First-principles data

Formula & Symmetry & Case & Theory & Result \\
\hline
Ga$_3$Al$_2$P$_3$As$_2$ (11$\bar{2}$0) & R3m & 7.8 Å slab & PET-OMat-S (machine-learned potential) & specific surface energy 0.70 J m-2 \\
monoclinic indium germanate (110) & - & 15.7 Å slab & PBE0@PBE & ionization potential (IP) 9.17 eV \\
BST50 & Amm2 & - & AM05 & ΔH$_f$ -3.29 eV per atom \\
ZrPtGe (110) & F$\bar{4}$3m & 10.8 Å slab & r²SCAN & electron affinity 3.82 eV \\
Ta$_5$NbN$_6$ & Cm & - & GGA-PBEsol & length of lattice vector a 10.36 Å; cell length b 5.793 Å; cell length c 5.182 Å \\
SnBiSbTe$_4$ & - & neutral missing tellurium atom (next to 3 Sb and 3 Sn) in a sheet, 28 atoms per supercell & GGA-PBEsol & thickness between the outermost atoms 10.99 Å; mean outward displacement of first-shell atoms from the defect site -0.139 Å; largest displacement of a host atom 0.303 Å \\
AgBiSCl$_2$ (100) & Cmcm & 4.0 Å slab & PBE0@PBE & calculated energy gap 3.93 eV \\
Si$_2$GeO$_6$ & C2 & - & LDA & volume 12.1 A^3/atom \\